| formula | system | theory | remark | reactant-complex free energy at 25 °C, referenced to the free reactants [kJ/mol] | free energy change from the separate reactants to the Y-O bond-breaking transition state at 25 °C [kJ/mol] | ΔG of the product complex vs. separated reactants (25 °C) [kJ/mol] |
|---|---|---|---|---|---|---|
| the aqueous cleavage of the Y-O bond of Y(OH)2(H2O)-OY(OH)2(H2O) (a cluster model of Y2O3) by acid hydrolysis with H3O⁺ | 3 further explicit waters, etchant at 1 mol/L, hydrolysis | ωB97M-V/SMD//B3LYP-D4 | this method missed its lab check; includes the metal's uptake of water; the metal may hold too few waters; forms with a further bridge, which can be much lower, were left out | -124.5 | -69.7 | -81.5 |